First-principles data

Rh(acac)3(a) + O(a) = Rh(acac)2(a) + CH3C(O)2CHC(CH3)O(a) on Rh(211), acac: acetylacetonate by r²SCAN+rVV10//rev-vdW-DF2 (remark: this method puts whole depositions too far uphill; the slab's lower magnetic state isn't used) -> ΔEr (each adsorbed species calculated separately) -1.95 eV
dissociation step *Hf(NH3)F2 → *HfF2 + *NH3 on the (100) facet of HfN terminated by both Hf and N by optB88-vdW//rev-vdW-DF2 (remark: this method puts whole depositions too far uphill) -> ΔEr (each adsorbed species calculated separately) 0.03 eV